crystal, symmetry, method, remark, theoretical band gap [eV]
PbGeSi14, P-4m2, PW91, doubtful: the gap is so narrow that the bands may be crossed or inverted, 0.07